cobalt rhodite (Pnma) / r2SCAN, with a whole hole / O K-edge XANES first-peak cross section (full core hole): 1.209 Mb / O K-edge first-peak energy with a full core hole: 531.4 eV / position of the first maximum in the first derivative of the full-core-hole O K-edge XAS spectrum: 530.3 eV / photon energy of the most intense O 1s NEXAFS resonance with a full core hole: 531.4 eV